Calculated properties

We ran r2SCAN+rVV10 on the band of the Si-O stretch of OH bonded to Si (mixed with the motion of the slab's own bonds; the lower in wavenumber of 2 such; one mode per cell) at the reacting site before the step O-HfCl3* + HCOOH → O-HfCl2(O2CH)* + HCl (earlier: HfCl4 binds at O-H and loses Cl as HCl) on α-cristobalite SiO₂(101) surface with 4.9 single silanol groups per nm² (1.6 nm² cell) and found that its mean length of the stretching bonds is 1.634 Å, its Cartesian force constant between the bond's two atoms (along the bond) is 25.3 eV/Å² and its share of the named motion in the band is 72 %.
When layered hexagonal Al₀.₇₅Sc₀.₂₅N, held flat, with Si substituted on 6.25% of cation sites and 2.08% of cation sites left vacant for charge compensation (clamped to the wurtzite phase's (0001) plane at -1% biaxial strain, one quasi-random Al32Sc12Si3N48 cell) is calculated with r2SCAN (remark: not checked against measurements), the energy relative to the wurtzite film is 356.0 meV per formula unit.